diffusion of the pair of substitutional Mn and a vacancy on Ni sites along the (110) twin boundary in MnP-type NiSi by RPBE (remark: not checked against measurements) → point-defect segregation energy from bulk NiSi (negative if exothermic) -0.47 eV